| Crystal | System | Method | Remark | Result |
|---|---|---|---|---|
| anatase-type TiO2 containing 1 oxygen vacancy and 1 Ti-site Ca for every 16 formula units | lowest-energy configuration found, zero stress, space group Pm, axes of the ideal anatase cell with a ≤ b | r²SCAN+rVV10 | not checked against measurements; functionals give different space groups; includes local shifts around the defects | avg. Ti polar shift ∥ a 0.000 angstrom; b component of the average Ti polar displacement 0.009 angstrom; polar displacement parallel to c averaged over titanium sites 0.004 angstrom |
| TiO2 (anatase, 8 f.u. cell, 1 Zr in place of Ti) | (001) film at +2% biaxial strain, space group P2, the ideal anatase cell's axes a ≤ b | PBEsol | not checked against measurements; includes local shifts around the defects | avg. Ti polar shift ∥ a 0.009 angstrom; b component of the average Ti polar displacement 0.009 angstrom; polar displacement parallel to c averaged over titanium sites 0.000 angstrom |
| Hf-doped rutile TiO2 (6 Hf replacing Ti in 8 formula units) | one SQS supercell relaxed to zero stress, Cm symmetry, parent rutile axes, a ≤ b | r²SCAN+rVV10 | not checked against measurements; undoped rutile TiO2 comes out much too soft; includes local shifts around the defects | avg. Ti polar shift ∥ a 0.090 angstrom; b component of the average Ti polar displacement 0.090 angstrom; polar displacement parallel to c averaged over titanium sites 0.008 angstrom |
| TiO2 in the rutile structure with Al on 2 of the Ti sites and 1 O site left vacant in 8 formula units | lowest-energy configuration found, (110) film strained 50% of the way to the MoO2 lattice, space group Cm, ideal rutile axes with a ≤ b | LDA | not checked against measurements; undoped rutile TiO2 comes out much too soft; includes local shifts around the defects | avg. Ti polar shift ∥ a 0.018 angstrom; b component of the average Ti polar displacement 0.018 angstrom; polar displacement parallel to c averaged over titanium sites 0.035 angstrom |
| anatase-type TiO2 containing 1 oxygen vacancy and 2 Ti-site Y for every 16 formula units | most stable configuration found, fully relaxed cell, P1 symmetry, ideal anatase axes with a ≤ b | r²SCAN+rVV10 | not checked against measurements; the anatase cell is probably only metastable; functionals disagree on whether it's polar; includes local shifts around the defects | avg. Ti polar shift ∥ a 0.007 angstrom; b component of the average Ti polar displacement 0.009 angstrom; polar displacement parallel to c averaged over titanium sites 0.012 angstrom |
| rutile TiO2 with 1 Ba for Ti and 2 Ta for Ti in 16 formula units | lowest arrangement found, stress-free, space group P1, the ideal rutile cell's axes a ≤ b | PBEsol | not checked against measurements; the rutile cell is partly reconstructed; the rutile cell can't hold a distortion that may lower it; undoped rutile TiO2 comes out much too soft; includes local shifts around the defects | avg. Ti polar shift ∥ a 0.111 angstrom; b component of the average Ti polar displacement 0.111 angstrom; polar displacement parallel to c averaged over titanium sites 0.059 angstrom |
| TiO2 in the rutile structure with Mg on 1 of the Ti sites and 1 O site left vacant in 8 formula units | most stable ordering identified (Cm), optimized at zero stress, undistorted rutile axes labeled so that a ≤ b | LDA | not checked against measurements; undoped rutile TiO2 comes out much too soft; includes local shifts around the defects | avg. Ti polar shift ∥ a 0.004 angstrom; b component of the average Ti polar displacement 0.004 angstrom; polar displacement parallel to c averaged over titanium sites 0.094 angstrom |
| PbTiO3 (perovskite) | coherent (001) layer, biaxial misfit strain um = 0%, Amm2 phase, pseudo-cubic axes ordered a ≤ b | r²SCAN+rVV10 | not checked against measurements | avg. Ti polar shift ∥ a 0.178 angstrom; b component of the average Ti polar displacement 0.178 angstrom; polar displacement parallel to c averaged over titanium sites 0.000 angstrom |
| TiO2 with a rutile-type crystal structure | (111) film at +3% biaxial strain, space group Cc, the ideal rutile cell's axes a ≤ b | PBEsol | not checked against measurements; functionals disagree on how polar it is; undoped rutile TiO2 comes out much too soft | avg. Ti polar shift ∥ a 0.043 angstrom; b component of the average Ti polar displacement 0.043 angstrom; polar displacement parallel to c averaged over titanium sites 0.049 angstrom |
| anatase TiO2 with 1 Sb for Ti and 1 N for O in 8 formula units | lowest arrangement found, stress-free, space group Cm, the ideal anatase cell's axes a ≤ b | LDA | not checked against measurements; includes local shifts around the defects | avg. Ti polar shift ∥ a 0.000 angstrom; b component of the average Ti polar displacement 0.002 angstrom; polar displacement parallel to c averaged over titanium sites 0.016 angstrom; polarization estimated from nominal ionic charges 2.7 μC cm⁻² |
| perovskite-type SrTiO3/LaScO3 superlattice with (111) interfaces | alternating 3 and 1 cation layers, stress-free, space group P1, pseudocubic axes with a ≤ b ≤ c | LDA | not checked against measurements; omits the quantum motion that keeps real SrTiO3 non-polar | avg. Ti polar shift ∥ a 0.030 angstrom; b component of the average Ti polar displacement 0.028 angstrom; polar displacement parallel to c averaged over titanium sites 0.028 angstrom |
| Lu-doped rutile TiO2 with 1 Lu replacing Ti and 1 interstitial H per 8 formula units | lowest-energy arrangement identified, zero stress, space group P1, ideal rutile cell setting with a ≤ b | LDA | not checked against measurements; undoped rutile TiO2 comes out much too soft; includes local shifts around the defects | avg. Ti polar shift ∥ a 0.056 angstrom; b component of the average Ti polar displacement 0.029 angstrom; polar displacement parallel to c averaged over titanium sites 0.007 angstrom; polarization estimated from nominal ionic charges 11.3 μC cm⁻² |
| SrTiO3 perovskite (1 Ca_Ti + 1 O vacancy per 8 f.u.) | lowest-energy configuration found, zero stress, space group P1, pseudocubic axes with a ≤ b ≤ c | PBEsol | not checked against measurements; omits the quantum motion that keeps real SrTiO3 non-polar; includes local shifts around the defects | avg. Ti polar shift ∥ a 0.034 angstrom; b component of the average Ti polar displacement 0.065 angstrom; polar displacement parallel to c averaged over titanium sites 0.067 angstrom |
| rutile TiO2 with 1 Al for Ti and 1 interstitial Li in 16 formula units | lowest arrangement found, stress-free, space group Cm, the ideal rutile cell's axes a ≤ b | PBEsol | not checked against measurements; the rutile cell can't hold a distortion that may lower it; undoped rutile TiO2 comes out much too soft; includes local shifts around the defects | avg. Ti polar shift ∥ a 0.004 angstrom; b component of the average Ti polar displacement 0.001 angstrom; polar displacement parallel to c averaged over titanium sites 0.000 angstrom; polarization estimated from nominal ionic charges 0.8 μC cm⁻² |
| TiO2 in the rutile structure with Al on 2 of the Ti sites and 1 O site left vacant in 8 formula units | most stable ordering identified (Cm), optimized at zero stress, undistorted rutile axes labeled so that a ≤ b | r²SCAN+rVV10 | not checked against measurements; a lower form of the rutile cell exists; undoped rutile TiO2 comes out much too soft; includes local shifts around the defects | avg. Ti polar shift ∥ a 0.038 angstrom; b component of the average Ti polar displacement 0.038 angstrom; polar displacement parallel to c averaged over titanium sites 0.042 angstrom; polarization estimated from nominal ionic charges 12.4 μC cm⁻² |
| TiO2 in the rutile structure with Y on 2 of the Ti sites and 1 O site left vacant in 8 formula units | most stable candidate in the search, (101) layer of P1 symmetry locked in plane to the IrO2 lattice, rutile prototype axes | LDA | not checked against measurements; the rutile cell is partly reconstructed; undoped rutile TiO2 comes out much too soft; includes local shifts around the defects | avg. Ti polar shift ∥ a 0.078 angstrom; b component of the average Ti polar displacement 0.134 angstrom; polar displacement parallel to c averaged over titanium sites 0.034 angstrom |
| Te-doped rutile TiO2 (2 Te replacing Ti in 8 formula units) | one SQS supercell relaxed to zero stress, Cm symmetry, parent rutile axes, a ≤ b | PBEsol | not checked against measurements; undoped rutile TiO2 comes out much too soft; includes local shifts around the defects | avg. Ti polar shift ∥ a 0.016 angstrom; b component of the average Ti polar displacement 0.016 angstrom; polar displacement parallel to c averaged over titanium sites 0.132 angstrom |
| Sr3Ti2O7:La,Na (RP structure, 1 La_Sr and 1 Na_Sr per 2 f.u.) | lowest arrangement found, stress-free, space group P1, the ideal Ruddlesden-Popper cell's axes a ≤ b | r²SCAN+rVV10 | not checked against measurements; includes local shifts around the defects | avg. Ti polar shift ∥ a 0.008 angstrom; b component of the average Ti polar displacement 0.004 angstrom; polar displacement parallel to c averaged over titanium sites 0.059 angstrom |
| perovskite SrTiO3 with 4 Ca for Sr in 8 formula units | one quasi-random cell, (001) film at +2% biaxial strain, space group Pm, pseudocubic axes a ≤ b | r²SCAN+rVV10 | not checked against measurements; the perovskite cell's tilts and polarity may come from its cation order; for one orientation of the dopants; omits the quantum motion that keeps real SrTiO3 non-polar; includes local shifts around the defects | avg. Ti polar shift ∥ a 0.176 angstrom; b component of the average Ti polar displacement 0.098 angstrom; polar displacement parallel to c averaged over titanium sites 0.000 angstrom |
| (Sc, Mo) co-doped anatase TiO2 (2 Sc_Ti + 1 Mo_Ti in 8 f.u.) | stress-free Cm phase, most stable arrangement tested, ideal anatase frame with a ≤ b | LDA | not checked against measurements; includes local shifts around the defects | avg. Ti polar shift ∥ a 0.000 angstrom; b component of the average Ti polar displacement 0.021 angstrom; polar displacement parallel to c averaged over titanium sites 0.017 angstrom; polarization estimated from nominal ionic charges 2.5 μC cm⁻² |
| SrTiO3 perovskite (2 Al_Ti + 1 O vacancy per 8 f.u.) | lowest arrangement found, stress-free, space group Amm2, pseudocubic axes a ≤ b ≤ c | LDA | not checked against measurements; omits the quantum motion that keeps real SrTiO3 non-polar; includes local shifts around the defects | avg. Ti polar shift ∥ a 0.007 angstrom; b component of the average Ti polar displacement 0.007 angstrom; polar displacement parallel to c averaged over titanium sites 0.000 angstrom |
| perovskite BaTiO3 | (110) film at -2% biaxial strain, space group Amm2, pseudocubic axes a ≤ b | r²SCAN+rVV10 | not checked against measurements | avg. Ti polar shift ∥ a 0.114 angstrom; b component of the average Ti polar displacement 0.113 angstrom; polar displacement parallel to c averaged over titanium sites 0.000 angstrom |
| rutile TiO2 supercell (8 formula units) with 1 Ga and 1 P substituting for Ti atoms | lowest-energy arrangement identified, zero stress, space group P1, ideal rutile cell setting with a ≤ b | LDA | not checked against measurements; functionals give different space groups; undoped rutile TiO2 comes out much too soft; includes local shifts around the defects | avg. Ti polar shift ∥ a 0.023 angstrom; b component of the average Ti polar displacement 0.010 angstrom; polar displacement parallel to c averaged over titanium sites 0.026 angstrom |
| (N, F) co-doped anatase TiO2 (1 N_O + 1 F_O in 16 f.u.) | energetically preferred among the configurations studied, free of stress, space group No. 25 (Pmm2), a ≤ b (ideal anatase host axes) | r²SCAN+rVV10 | not checked against measurements; includes local shifts around the defects | avg. Ti polar shift ∥ a 0.000 angstrom; b component of the average Ti polar displacement 0.000 angstrom; polar displacement parallel to c averaged over titanium sites 0.010 angstrom; polarization estimated from nominal ionic charges 1.8 μC cm⁻² |
| anatase-type TiO2 containing 1 oxygen vacancy and 2 Ti-site Lu for every 12 formula units | most stable configuration found, fully relaxed cell, P1 symmetry, ideal anatase axes with a ≤ b | LDA | not checked against measurements; includes local shifts around the defects | avg. Ti polar shift ∥ a 0.007 angstrom; b component of the average Ti polar displacement 0.007 angstrom; polar displacement parallel to c averaged over titanium sites 0.009 angstrom; polarization estimated from nominal ionic charges 1.7 μC cm⁻² |
| TiO2 in the rutile structure with Sc on 2 of the Ti sites and 1 O site left vacant in 8 formula units | lowest-energy configuration found, (110) film under -2% biaxial strain, space group Imm2, ideal rutile axes with a ≤ b | LDA | not checked against measurements; for one orientation of the dopants; undoped rutile TiO2 comes out much too soft; includes local shifts around the defects | avg. Ti polar shift ∥ a 0.069 angstrom; b component of the average Ti polar displacement 0.069 angstrom; polar displacement parallel to c averaged over titanium sites 0.000 angstrom; polarization estimated from nominal ionic charges 9.8 μC cm⁻² |
| perovskite SrTiO3 with 4 Sr replaced by Ca in a supercell of 8 formula units | one quasi-random cell, (001) film clamped to the lattice of SrRuO3, space group Pm, pseudocubic axes a ≤ b | LDA | not checked against measurements; the perovskite cell's tilts and polarity may come from its cation order; for one orientation of the dopants; omits the quantum motion that keeps real SrTiO3 non-polar; includes local shifts around the defects | avg. Ti polar shift ∥ a 0.146 angstrom; b component of the average Ti polar displacement 0.061 angstrom; polar displacement parallel to c averaged over titanium sites 0.000 angstrom |
| RP-phase Sr3Ti2O7 with 1 Pb_Sr per 2 f.u. | stress-free, space group P1, the ideal Ruddlesden-Popper cell's axes a ≤ b | LDA | not checked against measurements; includes local shifts around the defects | avg. Ti polar shift ∥ a 0.003 angstrom; b component of the average Ti polar displacement 0.032 angstrom; polar displacement parallel to c averaged over titanium sites 0.011 angstrom |
| CaTiO3 in the perovskite structure with 1 Ta and 1 N substituting for Ti and O, respectively, per 8 f.u. | lowest-energy configuration found, zero stress, space group P1, pseudocubic axes with a ≤ b ≤ c | r²SCAN+rVV10 | not checked against measurements; functionals disagree on how polar it is; includes local shifts around the defects | avg. Ti polar shift ∥ a 0.027 angstrom; b component of the average Ti polar displacement 0.018 angstrom; polar displacement parallel to c averaged over titanium sites 0.049 angstrom |
| anatase TiO2 with 1 Ca for Ti and 2 Ta for Ti in 16 formula units | lowest arrangement found, stress-free, space group P1, the ideal anatase cell's axes a ≤ b | PBEsol | not checked against measurements; includes local shifts around the defects | avg. Ti polar shift ∥ a 0.002 angstrom; b component of the average Ti polar displacement 0.008 angstrom; polar displacement parallel to c averaged over titanium sites 0.015 angstrom |
| SrTiO3 (perovskite) | fully strained (001)-oriented film on SrVO3, I4cm symmetry, pseudocubic axes a ≤ b | PBEsol | not checked against measurements; omits the quantum motion that keeps real SrTiO3 non-polar | avg. Ti polar shift ∥ a 0.000 angstrom; b component of the average Ti polar displacement 0.000 angstrom; polar displacement parallel to c averaged over titanium sites 0.116 angstrom |
| anatase-type TiO2 containing 1 oxygen vacancy and 2 Ti-site Dy for every 12 formula units | most stable configuration found, fully relaxed cell, P1 symmetry, ideal anatase axes with a ≤ b | r²SCAN+rVV10 | not checked against measurements; the anatase cell is partly reconstructed; includes local shifts around the defects | avg. Ti polar shift ∥ a 0.044 angstrom; b component of the average Ti polar displacement 0.058 angstrom; polar displacement parallel to c averaged over titanium sites 0.110 angstrom; polarization estimated from nominal ionic charges 23.3 μC cm⁻² |